Simulation summary

SrVFeP2 (I-4m2, No. 119) / PET-OMat-S (machine-learned potential) / bulk modulus B 72 GPa
Sr4Pt3P (Pmm2) / HSE06 hybrid DFT / bulk modulus B 47 GPa
Co2NiPd3 (P3m1) / MACE-MPA-0 (machine-learned potential) / bulk modulus B 166 GPa
Sr3Al2O6 (R-3c) / r2SCAN meta-GGA / bulk modulus B 74 GPa
In2Al3AsP4 (R3m, No. 160) / DFT (PBEsol) / bulk modulus B 75 GPa
HgMg5Se4Te2 (P3m1, No. 156) / r2SCAN meta-GGA / bulk modulus B 45 GPa
W4SiC (P4/mcc, No. 124) / PET-MAD-S 1.6 (machine-learned potential) / bulk modulus B 278 GPa
HfMn2Zn3 (P4/mmm) / DFT (PBEsol) (remark: not the ground state) / bulk modulus B 117 GPa